First-principles data

With r²SCAN+rVV10, we obtain for BaAg2SnTeS3 in No. 1 a mean atoms-in-molecules (AIM) charge on Ag of 0.31 e, a mean atoms-in-molecules (AIM) charge on Ba of 1.51 e, a mean atoms-in-molecules (AIM) charge on Sn of 1.40 e, a mean atoms-in-molecules (AIM) charge on Te of -0.60 e and a mean atoms-in-molecules (AIM) charge on S of -0.97 e.
Calculations on Ba3Rh6PtB2 in R-3m with r2SCAN yield a mean atoms-in-molecules (AIM) charge on Ba of 1.14 e, a mean atoms-in-molecules (AIM) charge on Rh of -0.43 e, a mean atoms-in-molecules (AIM) charge on Pt of -0.96 e and a mean atoms-in-molecules (AIM) charge on B of 0.05 e.
Calculations on Tutton salt Rb2Mg(SO4)2·6H2O with r2SCAN yield a mean atoms-in-molecules (AIM) charge on Rb of 0.91 e, a mean atoms-in-molecules (AIM) charge on Mg of 1.78 e, a mean atoms-in-molecules (AIM) charge on H of 0.64 e, a mean atoms-in-molecules (AIM) charge on S of 4.06 e and a mean atoms-in-molecules (AIM) charge on O of -1.39 e.
With r2SCAN, we obtain for Ni12Al3Sn in No. 123 a mean atoms-in-molecules (AIM) charge on Ni of -0.56 e, a mean atoms-in-molecules (AIM) charge on Al of 2.03 e and a mean atoms-in-molecules (AIM) charge on Sn of 0.60 e.